Computed values

Formula & System & Theory & Remark & Result \\
\hline
Lu-substituted m-phase ZrO$_{2}$ (P21/c) with a Lu cation fraction of 18.8% and a compensating O-vacancy fraction of 4.69% & unstressed, disorder represented by a single Zr$_{26}$Lu$_{6}$O$_{61}$ quasirandom cell & LDA & not checked against measurements; the monoclinic phase is strongly distorted & mean optical permittivity 5.05 \\
HCOO overlayer on Rh(211) & surface cell area 1.07 nm² & rev-vdW-DF2 & - & work function (0.9 per nm²) 5.01 eV; mean Bader charge per adsorbate (0.9 per nm²) -0.53 e; work function (2.8 per nm²) 4.73 eV; mean Bader charge per adsorbate (2.8 per nm²) -0.51 e; work function (3.7 per nm²) 4.63 eV; mean Bader charge per adsorbate (3.7 per nm²) -0.51 e \\